Within r2SCAN meta-GGA, an O atom (bonded to 2 In, 1 Ga and 1 Zn; 3.12 Å from the defect) at an O vacancy holding two H (charge +2; as one H on metal and a hydroxyl; the missing O was bonded to 1 Ga and 3 Zn; nearest metals Zn at 1.8 Å, Zn at 1.9 Å, Zn at 2.7 Å, Ga at 3.1 Å and In at 3.4 Å) in amorphous InGaZnO4 (remark: such values missed their lab check; a learned potential made the glass) is found to have a ¹⁷O quadrupolar coupling constant C_Q of -2.93 MHz and an asymmetry parameter of the nuclear quadrupole interaction of 0.55.